When Ga2S2Se (Imm2) (+2.4% biaxial strain in the (100) plane) is calculated with HSE06@PBE, the theoretical band gap is 1.30 eV.
We ran GGA-PBE on SrZnO2 (P4/mmm) and found that its elastic constant C44 is 60.08 GPa, its Poisson's ratio (Hill average) is 0.253, its longitudinal speed of sound in a polycrystal is 5.958 km/s, its transverse speed of sound in a polycrystal is 3.427 km/s and its elastic Debye temperature is 466.0 K.